Calculated properties

With LAK on r2SCAN geometries, we obtain for a Ga atom (bonded to 5 O; 2.93 Å from the defect) at interstitial H (charge -1; as a hydroxyl; nearest metals Ga at 2.5 Å, Ga at 2.6 Å, Ga at 2.6 Å, Ga at 2.6 Å and In at 2.6 Å) in amorphous oxide with a metal composition of In:Ga:Zn = 1:2:1 (remark: such values missed their lab check; a learned potential made the glass; metals trap two of the electrons, and in HSE06 such forms are almost never as stable as charge +1) a quadrupole coupling C_Q of ⁷¹Ga of -10.3 MHz.

With LAK on r2SCAN geometries, we obtain for a Ga atom (bonded to 4 O; 2.60 Å from the defect) at an O vacancy (charge +2; the missing O was bonded to 2 Ga and 2 Zn; nearest metals Zn at 1.8 Å, Zn at 2.5 Å, Ga at 2.5 Å, Ga at 2.6 Å and Zn at 3.5 Å) in low-density a-InGaZnO₄ (ρ = 5.24 g/cm³) (remark: such values missed their lab check; a learned potential made the glass; includes a lasting rearrangement of the glass) a quadrupole coupling C_Q of ⁷¹Ga of -11.3 MHz.

Calculations on a Ga atom (bonded to 5 O; 3.97 Å from the defect) at an O vacancy (charge +2; the missing O was bonded to 1 In and 2 Ga; nearest metals Ga at 2.0 Å, Ga at 2.1 Å, In at 2.2 Å, Ga at 3.2 Å and In at 3.2 Å) in In-Ga-O in the amorphous phase (In:Ga at. ratio 3:1) with LAK on r2SCAN geometries (remark: such values missed their lab check; a learned potential made the glass) yield a quadrupole coupling C_Q of ⁷¹Ga of -8.0 MHz.

Calculations on a Ga atom (bonded to 4 O at 1.76 to 1.88 Å) in amorphous oxide with a metal composition of In:Ga:Zn = 2:1:1 (defect-free, quenched sample 7) with HSE06 on r2SCAN geometries (remark: such values missed their lab check; a learned potential made the glass) yield a quadrupole coupling C_Q of ⁷¹Ga of -23.9 MHz.

Calculations on a Ga atom (neighbours O at 1.84, 1.85 and 1.90 Å; H at 1.53 Å; nearest metal Ga at 2.83 Å; 1.53 Å from the defect) at an O vacancy holding one H (charge -1; as H on metal; the missing O was bonded to 3 Ga; nearest metals Ga at 1.6 Å, Ga at 1.8 Å, Ga at 2.1 Å, Ga at 3.4 Å and Ga at 3.6 Å) in amorphous oxide with a metal composition of In:Ga:Zn = 1:3:2 with LAK on r2SCAN geometries (remark: such values missed their lab check; a learned potential made the glass; metals trap two of the electrons, and in HSE06 such forms are almost never as stable as charge +1) yield a quadrupole coupling C_Q of ⁷¹Ga of -29.5 MHz and a field-gradient asymmetry η of 0.71.

Calculations on a Ga atom (bonded to 4 O; 3.75 Å from the defect) at interstitial H (charge -1; as H on metal; nearest metals Zn at 1.7 Å, In at 2.0 Å, Zn at 2.4 Å, Zn at 3.1 Å and Ga at 3.3 Å) in amorphous oxide with a metal composition of In:Ga:Zn = 1:1:4 with HSE06 on r2SCAN geometries (remark: such values missed their lab check; a learned potential made the glass; usually not the lowest form at this charge) yield a quadrupole coupling C_Q of ⁷¹Ga of 22.4 MHz.

Calculations on a Ga atom (bonded to 4 O; 2.85 Å from the defect) at an O vacancy holding two H (charge +2; as one H on metal and a hydroxyl; the missing O was bonded to 4 Ga; nearest metals Ga at 1.8 Å, Ga at 2.1 Å, Ga at 2.2 Å, Ga at 2.4 Å and Ga at 3.3 Å) in Ga₂O₃ in the amorphous state with r²SCAN (remark: such values missed their lab check; a learned potential made the glass) yield a quadrupole coupling C_Q of ⁷¹Ga of 12.4 MHz and a field-gradient asymmetry η of 0.72.

Calculations on a Ga atom (bonded to 5 O at 1.86 to 1.97 Å) in amorphous Ga-Zn oxide (Ga:Zn = 1:1) (defect-free, quenched sample 1) with r2SCAN with semicore states (remark: such values missed their lab check; a learned potential made the glass) yield a quadrupole coupling C_Q of ⁷¹Ga of 14.7 MHz.

With HSE06 on r2SCAN geometries, we obtain for a Ga atom (bonded to 4 O; 2.77 Å from the defect) at an O vacancy (charge 0; the missing O was bonded to 3 Ga; nearest metals Ga at 1.6 Å, Ga at 1.7 Å, Ga at 2.4 Å, Ga at 2.8 Å and Zn at 3.1 Å) in amorphous Ga-Zn oxide (Ga:Zn = 2:1) (remark: such values missed their lab check; a learned potential made the glass; includes a lasting rearrangement of the glass) a quadrupole coupling C_Q of ⁷¹Ga of 24.5 MHz.

Calculations on a Ga atom (bonded to 4 O at 1.82 to 1.86 Å) in amorphous oxide with a metal composition of In:Ga:Zn = 1:1:2 (defect-free, quenched sample 1) with LAK on r2SCAN geometries (remark: such values missed their lab check; a learned potential made the glass) yield a quadrupole coupling C_Q of ⁷¹Ga of 11.3 MHz.

With HSE06 on r2SCAN geometries, we obtain for a Ga atom (bonded to 5 O; 2.32 Å from the defect) at interstitial H (charge -1; as a hydroxyl; nearest metals Ga at 2.3 Å, In at 2.4 Å, Zn at 2.7 Å, In at 2.7 Å and Zn at 2.8 Å) in amorphous oxide with a metal composition of In:Ga:Zn = 2:1:2 (remark: such values missed their lab check; a learned potential made the glass; it may ionize in a larger cell; metals trap two of the electrons, and in HSE06 such forms are almost never as stable as charge +1) a quadrupole coupling C_Q of ⁷¹Ga of -42.9 MHz.

With LAK on r2SCAN geometries, we obtain for a Ga atom (bonded to 4 O; 3.98 Å from the defect) at interstitial H (charge +1; as a hydroxyl; nearest metals Ga at 2.4 Å, In at 2.5 Å, Zn at 2.8 Å, Ga at 2.9 Å and In at 3.4 Å) in amorphous In-Ga-Zn oxide (In:Ga:Zn = 2:2:1) (remark: such values missed their lab check; a learned potential made the glass) a quadrupole coupling C_Q of ⁷¹Ga of -19.0 MHz.

Calculations on a Ga atom (bonded to 4 O; 3.03 Å from the defect) at interstitial H (charge +1; as a hydroxyl; nearest metals In at 2.6 Å, In at 2.7 Å, In at 2.7 Å, In at 3.0 Å and Ga at 3.0 Å) in amorphous In-Ga oxide (In:Ga = 1:1) with HSE06 on r2SCAN geometries (remark: such values missed their lab check; a learned potential made the glass; includes a lasting rearrangement of the glass) yield a quadrupole coupling C_Q of ⁷¹Ga of 26.4 MHz.

Calculations on a Ga atom (bonded to 4 O; 3.09 Å from the defect) at interstitial H (charge +1; as a hydroxyl; nearest metals Zn at 2.5 Å, Zn at 2.7 Å, Zn at 2.8 Å, Ga at 2.8 Å and Ga at 3.1 Å) in Ga-Zn-O in the amorphous phase (Ga:Zn at. ratio 1:2) with r²SCAN (remark: such values missed their lab check; a learned potential made the glass; includes a lasting rearrangement of the glass) yield a quadrupole coupling C_Q of ⁷¹Ga of -16.4 MHz and a field-gradient asymmetry η of 0.80.

With LAK on r2SCAN geometries, we obtain for a Ga atom (bonded to 4 O at 1.80 to 1.90 Å) in amorphous oxide with a metal composition of In:Ga:Zn = 1:4:1 (defect-free, quenched sample 1) (remark: such values missed their lab check; a learned potential made the glass) a quadrupole coupling C_Q of ⁷¹Ga of 22.6 MHz.

Calculations on a Ga atom (bonded to 5 O; to 6 O without the defect; 3.72 Å from the defect) at interstitial H (charge -1; as H on metal; nearest metals Ga at 1.5 Å, Ga at 2.5 Å, In at 2.5 Å, Ga at 3.0 Å and Ga at 3.2 Å) in amorphous In-Ga oxide (In:Ga = 1:5) with LAK on r2SCAN geometries (remark: such values missed their lab check; a learned potential made the glass; usually not the lowest form at this charge; includes a lasting rearrangement of the glass) yield a quadrupole coupling C_Q of ⁷¹Ga of -9.7 MHz.